[r2SCAN meta-GGA] CuSeO4 in C2/c: elastic constant (C46) = 5.0 GPa
[r2SCAN+U] MgFeV(P₂O₇)₂ in P1: elastic constant (C44) = 55.2 GPa, elastic constant (C55) = 57.6 GPa, elastic constant (C66) = 38.2 GPa, elastic constant (C14) = -5.5 GPa, elastic constant (C15) = -2.3 GPa, elastic constant (C16) = -19.0 GPa